Calculated properties

Boltzmann equation in r2SCAN, with Sm's mass set to 49 predicts that samarium arsenate (SmAsO4) (I41/a) (temperature: 300, mass of: Sm, mass: 49.0) has an average lattice thermal conductivity at 300 K (BTE, r2SCAN) with the atomic mass of one element changed of 11.36 W/m-K, a lattice thermal conductivity along the most conductive direction at 300 K (BTE, r2SCAN, atomic mass of one element changed) of 12.40 W/m-K, a minimum over directions of the lattice thermal conductivity κl at 300 K from r2SCAN Boltzmann transport with mass substitution on one element of 9.28 W/m-K, a ratio of maximum to minimum directional lattice thermal conductivity at 300 K from the Boltzmann transport equation with r2SCAN and an altered atomic mass for one element of 1.34, an isotopically pure average lattice thermal conductivity at 300 K (r2SCAN, BTE, one element's mass changed) of 11.41 W/m-K and an average frequency-normalised phonon broadening at 300 K from Boltzmann transport in r2SCAN with a modified mass for one element of 1.09 %.
Boltzmann equation in r2SCAN, with Ge's mass set to 28.1 predicts that Na2ZnGeO4 (Pc) (temperature: 300, grain: 20, mass of: Ge, mass: 28.1) has an average lattice thermal conductivity at 300 K (BTE, r2SCAN) with the atomic mass of one element changed of 6.36 W/m-K, a lattice thermal conductivity along the most conductive direction at 300 K (BTE, r2SCAN, atomic mass of one element changed) of 7.62 W/m-K, a minimum over directions of the lattice thermal conductivity κl at 300 K from r2SCAN Boltzmann transport with mass substitution on one element of 5.07 W/m-K, a ratio of maximum to minimum directional lattice thermal conductivity at 300 K from the Boltzmann transport equation with r2SCAN and an altered atomic mass for one element of 1.50, an isotopically pure average lattice thermal conductivity at 300 K (r2SCAN, BTE, one element's mass changed) of 6.40 W/m-K and an average frequency-normalised phonon broadening at 300 K from Boltzmann transport in r2SCAN with a modified mass for one element of 2.40 %.
Boltzmann equation in r2SCAN, with Ca's mass set to 112.4 predicts that monocalcium aluminate (CaAl2O4) (Fd-3m) (temperature: 300, mass of: Ca, mass: 112.4) has an average lattice thermal conductivity at 300 K (BTE, r2SCAN) with the atomic mass of one element changed of 6.50 W/m-K, a lattice thermal conductivity along the most conductive direction at 300 K (BTE, r2SCAN, atomic mass of one element changed) of 6.50 W/m-K, a minimum over directions of the lattice thermal conductivity κl at 300 K from r2SCAN Boltzmann transport with mass substitution on one element of 6.50 W/m-K, a ratio of maximum to minimum directional lattice thermal conductivity at 300 K from the Boltzmann transport equation with r2SCAN and an altered atomic mass for one element of 1.00, an isotopically pure average lattice thermal conductivity at 300 K (r2SCAN, BTE, one element's mass changed) of 6.55 W/m-K and an average frequency-normalised phonon broadening at 300 K from Boltzmann transport in r2SCAN with a modified mass for one element of 3.90 %.
Boltzmann equation in r2SCAN, with Ba's mass set to 40.1 predicts that BaGa4O7 (C2/c) (temperature: 300, mass of: Ba, mass: 40.1) has an average lattice thermal conductivity at 300 K (BTE, r2SCAN) with the atomic mass of one element changed of 5.54 W/m-K, a lattice thermal conductivity along the most conductive direction at 300 K (BTE, r2SCAN, atomic mass of one element changed) of 7.64 W/m-K, a minimum over directions of the lattice thermal conductivity κl at 300 K from r2SCAN Boltzmann transport with mass substitution on one element of 4.39 W/m-K, a ratio of maximum to minimum directional lattice thermal conductivity at 300 K from the Boltzmann transport equation with r2SCAN and an altered atomic mass for one element of 1.74, an isotopically pure average lattice thermal conductivity at 300 K (r2SCAN, BTE, one element's mass changed) of 5.56 W/m-K and an average frequency-normalised phonon broadening at 300 K from Boltzmann transport in r2SCAN with a modified mass for one element of 1.82 %.
Boltzmann equation in r2SCAN, with Be's mass set to 65.4 gives CuBe2GaTe4 (I-42m) (temperature: 300, mass of: Be, mass: 65.4) an average lattice thermal conductivity at 300 K (BTE, r2SCAN) with the atomic mass of one element changed of 15.99 W/m-K, a lattice thermal conductivity along the most conductive direction at 300 K (BTE, r2SCAN, atomic mass of one element changed) of 16.71 W/m-K, a minimum over directions of the lattice thermal conductivity κl at 300 K from r2SCAN Boltzmann transport with mass substitution on one element of 14.55 W/m-K, a ratio of maximum to minimum directional lattice thermal conductivity at 300 K from the Boltzmann transport equation with r2SCAN and an altered atomic mass for one element of 1.15, an isotopically pure average lattice thermal conductivity at 300 K (r2SCAN, BTE, one element's mass changed) of 16.53 W/m-K and an average frequency-normalised phonon broadening at 300 K from Boltzmann transport in r2SCAN with a modified mass for one element of 0.60 %.
Boltzmann equation in r2SCAN, with Ac's mass set to 138.9 gives Ac3BiO7 (Cmcm) (temperature: 300, mass of: Ac, mass: 138.9) an average lattice thermal conductivity at 300 K (BTE, r2SCAN) with the atomic mass of one element changed of 3.35 W/m-K, a lattice thermal conductivity along the most conductive direction at 300 K (BTE, r2SCAN, atomic mass of one element changed) of 4.50 W/m-K, a minimum over directions of the lattice thermal conductivity κl at 300 K from r2SCAN Boltzmann transport with mass substitution on one element of 2.14 W/m-K, a ratio of maximum to minimum directional lattice thermal conductivity at 300 K from the Boltzmann transport equation with r2SCAN and an altered atomic mass for one element of 2.10, an isotopically pure average lattice thermal conductivity at 300 K (r2SCAN, BTE, one element's mass changed) of 3.35 W/m-K and an average frequency-normalised phonon broadening at 300 K from Boltzmann transport in r2SCAN with a modified mass for one element of 4.47 %.
Boltzmann equation in r2SCAN+D4, with Br's mass set to 16 gives molybdenum dibromide dioxide (MoO2Br2) (Cc) (temperature: 300, mass of: Br, mass: 16.0) an average lattice thermal conductivity at 300 K (BTE, r2SCAN) with the atomic mass of one element changed of 2.98 W/m-K, a lattice thermal conductivity along the most conductive direction at 300 K (BTE, r2SCAN, atomic mass of one element changed) of 4.64 W/m-K, a minimum over directions of the lattice thermal conductivity κl at 300 K from r2SCAN Boltzmann transport with mass substitution on one element of 0.70 W/m-K, a ratio of maximum to minimum directional lattice thermal conductivity at 300 K from the Boltzmann transport equation with r2SCAN and an altered atomic mass for one element of 6.64, an isotopically pure average lattice thermal conductivity at 300 K (r2SCAN, BTE, one element's mass changed) of 3.01 W/m-K and an average frequency-normalised phonon broadening at 300 K from Boltzmann transport in r2SCAN with a modified mass for one element of 2.54 %.
Boltzmann equation in r2SCAN+rVV10, with Se's mass set to 127.6 predicts that Cd2TeSe (P-4m2) (temperature: 300, mass of: Se, mass: 127.6) has an average lattice thermal conductivity at 300 K (BTE, r2SCAN) with the atomic mass of one element changed of 3.70 W/m-K, a lattice thermal conductivity along the most conductive direction at 300 K (BTE, r2SCAN, atomic mass of one element changed) of 3.78 W/m-K, a minimum over directions of the lattice thermal conductivity κl at 300 K from r2SCAN Boltzmann transport with mass substitution on one element of 3.52 W/m-K, a ratio of maximum to minimum directional lattice thermal conductivity at 300 K from the Boltzmann transport equation with r2SCAN and an altered atomic mass for one element of 1.07, an isotopically pure average lattice thermal conductivity at 300 K (r2SCAN, BTE, one element's mass changed) of 3.73 W/m-K and an average frequency-normalised phonon broadening at 300 K from Boltzmann transport in r2SCAN with a modified mass for one element of 2.74 %.
Boltzmann equation in r2SCAN, with P's mass set to 74.9 predicts that Mg2SnSiP4 (I-4) (temperature: 300, mass of: P, mass: 74.9) has an average lattice thermal conductivity at 300 K (BTE, r2SCAN) with the atomic mass of one element changed of 17.49 W/m-K, a lattice thermal conductivity along the most conductive direction at 300 K (BTE, r2SCAN, atomic mass of one element changed) of 17.81 W/m-K, a minimum over directions of the lattice thermal conductivity κl at 300 K from r2SCAN Boltzmann transport with mass substitution on one element of 17.33 W/m-K, a ratio of maximum to minimum directional lattice thermal conductivity at 300 K from the Boltzmann transport equation with r2SCAN and an altered atomic mass for one element of 1.03, an isotopically pure average lattice thermal conductivity at 300 K (r2SCAN, BTE, one element's mass changed) of 17.93 W/m-K and an average frequency-normalised phonon broadening at 300 K from Boltzmann transport in r2SCAN with a modified mass for one element of 0.54 %.
Boltzmann equation in r2SCAN+rVV10, with Zn's mass set to 9 gives ordered Mg0.5Zn0.5Te (P-4m2) (temperature: 300, mass of: Zn, mass: 9.0) an average lattice thermal conductivity at 300 K (BTE, r2SCAN) with the atomic mass of one element changed of 14.91 W/m-K, a lattice thermal conductivity along the most conductive direction at 300 K (BTE, r2SCAN, atomic mass of one element changed) of 15.30 W/m-K, a minimum over directions of the lattice thermal conductivity κl at 300 K from r2SCAN Boltzmann transport with mass substitution on one element of 14.11 W/m-K, a ratio of maximum to minimum directional lattice thermal conductivity at 300 K from the Boltzmann transport equation with r2SCAN and an altered atomic mass for one element of 1.08, an isotopically pure average lattice thermal conductivity at 300 K (r2SCAN, BTE, one element's mass changed) of 15.64 W/m-K and an average frequency-normalised phonon broadening at 300 K from Boltzmann transport in r2SCAN with a modified mass for one element of 0.95 %.
Boltzmann equation in r2SCAN+rVV10, with Al's mass set to 69.7 gives aluminum monoselenide (AlSe) (R3m) (temperature: 300, mass of: Al, mass: 69.7) an average lattice thermal conductivity at 300 K (BTE, r2SCAN) with the atomic mass of one element changed of 17.90 W/m-K, a lattice thermal conductivity along the most conductive direction at 300 K (BTE, r2SCAN, atomic mass of one element changed) of 26.01 W/m-K, a minimum over directions of the lattice thermal conductivity κl at 300 K from r2SCAN Boltzmann transport with mass substitution on one element of 1.69 W/m-K, a ratio of maximum to minimum directional lattice thermal conductivity at 300 K from the Boltzmann transport equation with r2SCAN and an altered atomic mass for one element of 15.42, an isotopically pure average lattice thermal conductivity at 300 K (r2SCAN, BTE, one element's mass changed) of 18.64 W/m-K and an average frequency-normalised phonon broadening at 300 K from Boltzmann transport in r2SCAN with a modified mass for one element of 0.67 %.
Boltzmann equation in r2SCAN+rVV10, with Po's mass set to 127.6 gives LiGaPo2 (I-42d) (temperature: 300, mass of: Po, mass: 127.6) an average lattice thermal conductivity at 300 K (BTE, r2SCAN) with the atomic mass of one element changed of 2.42 W/m-K, a lattice thermal conductivity along the most conductive direction at 300 K (BTE, r2SCAN, atomic mass of one element changed) of 2.68 W/m-K, a minimum over directions of the lattice thermal conductivity κl at 300 K from r2SCAN Boltzmann transport with mass substitution on one element of 2.29 W/m-K, a ratio of maximum to minimum directional lattice thermal conductivity at 300 K from the Boltzmann transport equation with r2SCAN and an altered atomic mass for one element of 1.17, an isotopically pure average lattice thermal conductivity at 300 K (r2SCAN, BTE, one element's mass changed) of 2.43 W/m-K and an average frequency-normalised phonon broadening at 300 K from Boltzmann transport in r2SCAN with a modified mass for one element of 1.58 %.
Boltzmann equation in r2SCAN, with Ag's mass set to 27 predicts that kesterite Ag2ZnGeS4 (I-4) (temperature: 300, mass of: Ag, mass: 27.0) has an average lattice thermal conductivity at 300 K (BTE, r2SCAN) with the atomic mass of one element changed of 1.51 W/m-K, a lattice thermal conductivity along the most conductive direction at 300 K (BTE, r2SCAN, atomic mass of one element changed) of 1.53 W/m-K, a minimum over directions of the lattice thermal conductivity κl at 300 K from r2SCAN Boltzmann transport with mass substitution on one element of 1.48 W/m-K, a ratio of maximum to minimum directional lattice thermal conductivity at 300 K from the Boltzmann transport equation with r2SCAN and an altered atomic mass for one element of 1.03, an isotopically pure average lattice thermal conductivity at 300 K (r2SCAN, BTE, one element's mass changed) of 1.52 W/m-K and an average frequency-normalised phonon broadening at 300 K from Boltzmann transport in r2SCAN with a modified mass for one element of 6.39 %.
Boltzmann equation in r2SCAN+rVV10, with Sc's mass set to 127.6 gives Sc4GeTe4 (C2/m) (temperature: 300, mass of: Sc, mass: 127.6) (remark: without scattering by electrons) an average lattice thermal conductivity at 300 K (BTE, r2SCAN) with the atomic mass of one element changed of 4.18 W/m-K, a lattice thermal conductivity along the most conductive direction at 300 K (BTE, r2SCAN, atomic mass of one element changed) of 5.60 W/m-K, a minimum over directions of the lattice thermal conductivity κl at 300 K from r2SCAN Boltzmann transport with mass substitution on one element of 3.38 W/m-K, a ratio of maximum to minimum directional lattice thermal conductivity at 300 K from the Boltzmann transport equation with r2SCAN and an altered atomic mass for one element of 1.66, an isotopically pure average lattice thermal conductivity at 300 K (r2SCAN, BTE, one element's mass changed) of 4.25 W/m-K and a κph,a (300 K, r2SCAN BTE, modified mass for one atomic species) of 3.39 W/m-K.
Boltzmann equation in r2SCAN, with Cu's mass set to 16 predicts that Cu2ZrTe2Se (C2/m) (temperature: 300, mass of: Cu, mass: 16.0) has an average lattice thermal conductivity at 300 K (BTE, r2SCAN) with the atomic mass of one element changed of 4.33 W/m-K, a lattice thermal conductivity along the most conductive direction at 300 K (BTE, r2SCAN, atomic mass of one element changed) of 6.77 W/m-K, a minimum over directions of the lattice thermal conductivity κl at 300 K from r2SCAN Boltzmann transport with mass substitution on one element of 2.38 W/m-K, a ratio of maximum to minimum directional lattice thermal conductivity at 300 K from the Boltzmann transport equation with r2SCAN and an altered atomic mass for one element of 2.85, an isotopically pure average lattice thermal conductivity at 300 K (r2SCAN, BTE, one element's mass changed) of 4.38 W/m-K and an average frequency-normalised phonon broadening at 300 K from Boltzmann transport in r2SCAN with a modified mass for one element of 2.50 %.
Boltzmann equation in r2SCAN, with Na's mass set to 63.5 predicts that NaNbS2 (P63/mmc) (temperature: 300, grain: 20, mass of: Na, mass: 63.5) has an average lattice thermal conductivity at 300 K (BTE, r2SCAN) with the atomic mass of one element changed of 11.56 W/m-K, a lattice thermal conductivity along the most conductive direction at 300 K (BTE, r2SCAN, atomic mass of one element changed) of 15.27 W/m-K, a minimum over directions of the lattice thermal conductivity κl at 300 K from r2SCAN Boltzmann transport with mass substitution on one element of 4.15 W/m-K, a ratio of maximum to minimum directional lattice thermal conductivity at 300 K from the Boltzmann transport equation with r2SCAN and an altered atomic mass for one element of 3.68, an isotopically pure average lattice thermal conductivity at 300 K (r2SCAN, BTE, one element's mass changed) of 11.71 W/m-K and an average frequency-normalised phonon broadening at 300 K from Boltzmann transport in r2SCAN with a modified mass for one element of 0.61 %.